Calculated properties

- LiCu$_2$VS$_3$Se (Cm): r2SCAN atomic volume 21.9 Å3/atom
- germanium carbide (Ama2): rSCAN density of states within about 0.4 eV of the Fermi energy 0.213 states/eV per atom
- In$_2$Al$_3$P$_4$As (Imm2): r2SCAN static relative permittivity 10.9
- HfTiN$_2$S (I4mm): MS0 ΔH$_f$ -1.56 eV atom⁻¹
- CsAuTeSe$_2$ (C2/c): r2SCAN mean nearest-neighbour (NN) distance of cesium for a coordination number of 9 3.836 Å
- FeB (Cmcm), +2.4% biaxial strain in the (001) plane: r2SCAN magnetization M 1.00 μB/atom; vs observed: unstrained FeB (Pnma): saturation moment per atom = 0.56 μB (extrapolated to 0 K)
- Rh$_2$PtCu$_3$ (Amm2), +4.5% shear strain between [100] and [010]: SOGGA11 density of states within about 0.2 eV of the Fermi energy 1.265 states/eV per atom, strain energy 8.029 meV/atom, shear stress τ 4.223 GPa
- HfWCS (P-6m2): vdW-DF2 atomic volume 15.1 Å3/atom
- orthorhombic vanadium pentoxide (Pmmn): r2SCAN static relative permittivity 16.6; vs observed: static permittivity = 14
- Pb2SeTe (P4/nmm), +2.4% biaxial strain in the (001) plane, other dimensions held: SOGGA average in-plane stress (tensile positive) 2.962 GPa
- sulvanite copper niobium sulfide: vdW-DF ΔH$_f$ -0.79 eV atom⁻¹
- Na$_2$SnZrS$_4$ (P2/m): r2SCAN density 3.627 g/cc, avg. NN distance r$_{NN}$ 2.693 Å, unit-cell edge length a 6.869 Å, unit-cell parameter b 3.868 Å, cell length c 6.979 Å, angle β between the conventional lattice vectors a and c 108.5 deg
- RuCu$_3$Al$_4$ (Cmmm): r2SCAN unit-cell edge length a 5.800 Å, unit-cell parameter b 11.86 Å, cell length c 3.018 Å, density 6.391 g/cc, avg. NN distance r$_{NN}$ 2.558 Å
- LaRuGa$_5$ (P4/mmm): PET-OMAD-S (machine-learned potential) atomic volume 18.8 Å3/atom
- KRbH$_2$I$_4$ (I422): LDA ΔH$_f$ -1.08 eV atom⁻¹
- Ga (Cmcm): mTASK density of states within about 0.2 eV of the Fermi energy 0.289 states/eV per atom, average Fermi velocity 16.33 10⁵ m/s
- SrCaSb (I4/mmm), at 8 GPa: PBEsol (remark: without LO-TO splitting) highest phonon wavenumber at q = 0 (without LO–TO splitting) 245 cm⁻¹
- Cu2Sc2STe3 (C2): MACE-MPA-0 (machine-learned potential) bulk modulus K 46 GPa
- ScTaO4 (I-4m2), -0.75% uniaxial strain along [001]: LDA atomic volume 12.7 Å3/atom
- Ge2SSe2Te (P3m1), on the lattice of Zr2SSe2Te: r2SCAN+rVV10 avg. NN distance r$_{NN}$ 2.635 Å, mean distance d$_{avg}$ of the 6 nearest atoms from the Ge site 2.658 Å
- NbIrZn (Cmcm): MACE-MPA-0 (machine-learned potential) (remark: without LO-TO splitting) highest phonon wavenumber at q = 0 (without LO–TO splitting) 252 cm⁻¹
- magnesium cyanamide (R$\bar{3}$m), +1% biaxial strain in the (11-20) plane, other dimensions held: r2SCAN calculated smallest direct gap 5.193 eV
- Au$_2$CuSn (R3m), -1.5% biaxial strain in the (10-10) plane: r2SCAN calculated E$_{gap}$ 0.00 eV
- CsCl-type barium telluride, -1% biaxial strain in the (001) plane: vdW-DF-cx strain energy 2.192 meV/atom, average in-plane stress (tensile positive) -0.966 GPa